## monoclinic ZrO2 (space group P21/c), Ge on Zr's site next to a vacancy of O, charge +1, spin 1/2, on the O site with 3 Zr at a mean 2.09 Å, about C1 symmetry, nucleus: Zr with 7 O at 2.06 to 2.28 Å, 3.72 Å from the atom with the most spin
r2SCAN on HSE06 geometries results
remark: this charge is never the stable one; the isotropic part is numerically unsure by about 3 MHz; the isotropic part lacks core polarization; in a test radical the isotropic part was over 25% off the all-electron value
isotropic component of the ⁹¹Zr hyperfine tensor: -4.00 MHz

## ZrHfO4 (space group Pc, #7), Ta_Hf, polar orthorhombic phase, Hf and Zr in alternate (001) planes, charge 0, spin 1/2, about C1 symmetry, nucleus: Zr with 7 O at 2.04 to 2.26 Å, 3.46 Å from the atom with the most spin
r2SCAN on HSE06 geometries results
remark: hardly checked against measurements for such a metal; the isotropic part is numerically unsure by about 3 MHz; the isotropic part lacks core polarization; in a test radical the isotropic part was over 25% off the all-electron value
isotropic component of the ⁹¹Zr hyperfine tensor: -6.26 MHz